ErCoC (P42/mmc) by r²SCAN (remark: 4f moments left out) -> magnetization M 0.0 μ_B/atom
trigonal InGeO$_{3}$ (P$\bar{3}$1m, no. 162) by full matrix elements in PBEsol, on HSE06's bands -> electron mobility μ$_{e}$ (full matrix elements) 250 cm² V⁻¹ s⁻¹
trigonal Li$_{2}$Ni$_{3}$Zn$_{4}$ (P$\bar{3}$m1, no. 164) by r²SCAN -> density 6.89 g/cc, ΔE vs. competing phases 18 meV/atom, crystal binding energy relative to isolated atoms 2.76 eV/atom, DOS at the Fermi level 0.44 per eV per atom
Mg3HgTe4 (P-43m) by DD-r2SCANH with spin-orbit coupling -> calculated band gap 2.1 eV
tetragonal Ba$_{2}$NbO$_{4}$ (I4/mmm, no. 139) by r2SCAN, from the Fermi surface -> mean intraband plasma frequency 2.75 eV
monoclinic Cu$_{2}$CdSnSeS$_{3}$ (Cm, no. 8) by r2SCANh -> calculated minimum direct band gap 0.90 eV, density 5.04 g/cc, ΔE vs. competing phases 3 meV/atom
Ba4SnSb (I41/amd), (110) surface by r²SCAN -> surface energy γ 0.5 J/m²
monoclinic ordered ZnSn$_{0.5}$Ge$_{0.5}$N$_{2}$ (Pc, no. 7) by HSE -> calculated band gap 2.2 eV
La3Ta2N6 (I4/mmm) by r²SCAN -> width of the transparency window above the lowest plasmon 0.98 eV, width of the hyperbolic energy window 0.76 eV, metric chroma (C*) 7, color coordinate L* 59, a* (+ red, − green) -7, b* -1
tetragonal ordered CuIn$_{0.5}$Al$_{0.5}$Se$_{2}$ (I$\bar{4}$, no. 82) by HSE -> calculated band gap 1.5 eV
tetragonal CdNi$_{2}$O$_{4}$ (I4$_{1}$/amd, no. 141), start: HSE06 by spin-polarised G0W0 from HSE06 -> energy of the lowest unoccupied d state relative to the CBM (G0W0 on HSE06) 0.00 eV
orthorhombic BaPb$_{3}$Te$_{4}$ (Cmmm, no. 65) by r2SCAN+rVV10, without spin-orbit coupling, averaged at 300 K, over all directions -> average effective mass of holes 0.53 m0